Formula & Space group & System & Theory & Remark & Result \\
\hline
Ba4Ag2O(100) surface & #11 & film 14.6 angstroms in thickness & HSE06 hybrid DFT & - & density of states within about 0.2 eV of the Fermi level 0.598 states/eV per atom \\
In7GaTe4Se4 & #6 & P_Te (site 1 of 4), 1 out of 8 & r2SCAN+D3(BJ) & - & theoretical gap between filled and empty levels 0.000 eV \\
RuAsSe & P21/c & (100) surface, 11.2 Å film & HSE06 hybrid DFT & - & ionization potential 5.42 eV \\
HfAgZn & #189 & - & GGA-PBEsol & - & volume 17.0 Å³ per atom \\
Sr2SnO2S2 & C2/m & (010) surface, 3.8 Å film & HSE06 hybrid DFT & - & electron affinity 3.01 eV \\
MgHgS2 & #122 & As_S, 1 out of 16 & r2SCAN meta-GGA & - & lattice constant a 5.736 Å; lattice constant c 11.88 Å; mean distance from the doped site to its 4 nearest neighbours 2.581 Å; change in volume per atom 0.790 % \\
GaAl4P4As(010) surface & #44 & film 9.7 angstroms in thickness & GGA-PBEsol & - & electron affinity 4.64 eV \\
Cd3ZnTe4 & #26 & Cu_i^{0}, 32-atom simulation cell, with respect to the elemental phases & GGA-PBEsol & doubtful & formation energy 1.72 eV \\
Zr2TiNbN4 & P-6m2 & - & PET-MAD-S 1.6 (machine-learned potential) & - & bulk modulus 240 GPa \\
Fe3As & #221 & - & r2SCAN+rVV10 & doubtful & volume 12.6 Å³ per atom \\
La4TeSe2S5 & P1 & - & PET-OMAD-S (machine-learned potential) & - & formation energy -1.57 eV per atom \\
Sr2AuAl & #160 & - & PET-MAD-S 1.6 (machine-learned potential) & - & bulk modulus 33 GPa \\
L12 PdCu3 & - & Pt_Cu, 1 out of 24 & WC & - & density of states within about 0.4 eV of the Fermi level 0.446 states/eV per atom \\
La2Pd4As3Te & P-4m2 & neutral As-on-Pd antisite (site 3 of 3), 30-atom cell, from the pure elements & r2SCAN meta-GGA & - & formation energy 1.54 eV \\
Cu2GaAlS4 & #42 & - & revM06 & - & theoretical band gap 4.02 eV \\
ZrCuGe2 & #129 & Ni_Cu, 1 out of 8 & SevenNet-0 (machine-learned potential) & - & substitution energy -0.57 eV \\
AuAg7 & #225 & O_i^{0}, cell size N_atoms = 32 & mBEEF & doubtful & density of states within about 0.4 eV of the Fermi level 0.275 states/eV per atom \\
CoSe2 & - & (100) film, about 9 Å thick, with S for the outermost Se & rMS-RPBEl & - & theoretical band gap 0.00 eV \\
NaAg3TiTe4 & #215 & Mn_Ag, 1 out of 12 & r2SCAN+rVV10 & - & net spin moment of the cell 4 μB; largest spin moment on one atom 4.264 μB \\
Ca2Pd6Sn & #164 & - & r2SCAN meta-GGA & - & density of states within about 0.2 eV of the Fermi level 0.355 states/eV per atom \\
hP12-WB2 & P63/mmc & Te substituting for B (site 2 of 3), 1 in 32 & PET-OMat-S (machine-learned potential) & - & substitution energy 10.07 eV \\
NbNiSi & Pnma & (001) surface, 10.5 Å film & SG4 & - & work function 4.04 eV \\
YScMn2CSi2 & #8 & Cu_Mn (site 1 of 2), 1 out of 8 & PET-OMat-S (machine-learned potential) & - & substitution energy 0.86 eV \\
LaPd2Sn2(010) surface & #12 & film 3.4 angstroms in thickness & r2SCAN meta-GGA & - & density of states within about 0.2 eV of the Fermi level 0.997 states/eV per atom \\